DFT results

SnGe₃ (space group Imm2, #44) / LDA / calculated band gap: 0.00 eV
GeGa₂O₄ (space group Ama2, #40), Cd incorporated on the Ga sublattice, 1 out of 12 / DD-r2SCANH (remark: doubtful) / calculated widest gap near the Fermi level: 3.368 eV
YNi4As2 (space group P42/mnm), neutral As vacancy, 28-atom cell / BEEF-vdW / density of states within about 0.4 eV of the Fermi level: 0.818 states/eV per atom
Ta3Mo (space group C2/m), (100) surface, 4.6 Å film / HSE06 / calculated band gap: 0.00 eV